Computed values

NiCu3 (Imm2, #44)
functional: r2SCAN
electrons per atom (filled shells, Ni 3d): 9.0
band centre from the Fermi level (filled shells, Ni 3d): -1.43 eV
electrons per atom (filled shells, Cu 3d): 9.8
band centre from the Fermi level (filled shells, Cu 3d): -3.01 eV

YMg4Ag2 (Cmmm)
functional: r2SCAN
states at the Fermi level: 0.48 per eV per atom

Ti4GaSbN2 (P-6m2, #187)
functional: r2SCAN
formation energy: -1.18 eV per atom

YMg2Ge2 (I4/mmm, #139)
functional: r2SCAN
formation energy: -0.50 eV per atom

La2CoMnO6 (C2/m)
functional: HSE06
sizes of the largest moments within atomic spheres (Mn): 2.75 μB
sizes of the largest moments within atomic spheres (Co): 2.55 μB

BaSn5Te7 (Cmcm)
functional: r2SCAN+rVV10
formation energy: -0.53 eV per atom

SmRhIn (P-62m, #189)
functional: r2SCAN
formation energy: -0.83 eV per atom

SrAg5In2 (Immm)
functional: r2SCAN
calculated band gap: 0.00 eV

Nb2Ir2SnGe (Pm, #6)
functional: r2SCAN shifted to the HSE06 gap
refractive index at 589 nm (along b): 5.52
refractive index at 589 nm (at 13° from a): 5.53
refractive index at 589 nm (at 32° from c): 5.55

Gd2HfO5 (C2/c, #15)
functional: r2SCAN
volume: 14.5 Å³ per atom

Na2TlPSe4 (P-421c)
functional: r2SCAN+rVV10
calculated least direct gap: 2.03 eV
calculated band gap with spin-orbit coupling: 1.90 eV

Ba4SrFe5O15 (P4/mmm, #123)
functional: r2SCAN+U
states at the Fermi level: 0.16 per eV per atom